Q: What does DFT-r2SCAN give for Cu2 La1 Si2 [I4/mmm]?
A: The ΔEf is -0.6 eV per atom.

Q: What does r2SCAN+rVV10 give for Ag1 As1 In2 S2 [I-4m2]?
A: The ΔEf is -0.5 eV per atom.

Q: What does DFT-r2SCAN give for Mo8 Ta1 [I4/mmm]?
A: The ΔEf is -0.1 eV per atom.

Q: What does DFT-r2SCAN give for Fe7 Ga1 [I4/mmm]?
A: The ΔEf is -0.1 eV per atom.

Q: What does DFT-r2SCAN give for Ca2Cu3Ga6 [R-3c]?
A: The ΔEf is -0.4 eV per atom.

Task: estimate the DFT-HSE06 result for ordered CaSe0.25S0.75 [Pm-3m].
Answer: ΔEf -2.3 eV per atom

Task: estimate the DFT-r2SCAN result for CaGeF6 [R-3].
Answer: ΔEf -3.3 eV per atom

Task: estimate the DFT-r2SCAN result for Be2 Li1 Pt3 [P4/mmm].
Answer: ΔEf -0.8 eV per atom